Simulation summary

ZrTiO4 (Pc), (010) surface, 5.0 Å film by GGA-PBEsol -> electron affinity χ 4.4 eV
MoSSe (P3m1, #156), isolated sheet, 2 layers thick by DFT-LDA -> electron affinity χ 4.8 eV
ordered AlAs0.25Sb0.75(11-20) surface (R3m, #160), 10.7 Å thick by HSE -> electron affinity χ 4.2 eV
MgZnO2, (010) film, about 11 Å thick ({10-10} on the underlying hexagonal axes), with Sn for the outermost Mg by HSE06@PBE -> electron affinity χ 3.2 eV
SnHfO4(010) surface (P2_1/m, #11), 6.9 Å thick by PBE0@PBE -> electron affinity χ 3.3 eV
ScGe2SbS5 (P3m1, #156), isolated sheet, 1 ML by HSE (remark: doubtful) -> electron affinity χ 5.4 eV
WSTe (P-3m1, #164), isolated sheet, 1 ML by PBE+D3(BJ) (remark: doubtful) -> electron affinity χ 4.4 eV
alpha-As2Te3(100) surface (C2/m, #12), 13.9 Å thick by GGA-PBE -> electron affinity χ 4.3 eV
CdAs(010) surface (Pbca, #61), 3.9 Å thick by PBE+D3 -> electron affinity χ 3.6 eV
GaBa3N3(0001) surface (P6_3/m, #176), 5.7 Å thick by vdW-DF-C09 -> electron affinity χ 1.3 eV
chlorargyrite (AgCl), (110) slab, 11.9 Å thick by r²SCAN -> electron affinity χ 4.4 eV; vs measured: AgCl (Fm-3m): electron affinity = 3 eV
BiCdO2Cl (P2_1/m, #11), isolated sheet, 2 layers thick by HSE06@PBE -> electron affinity χ 3.9 eV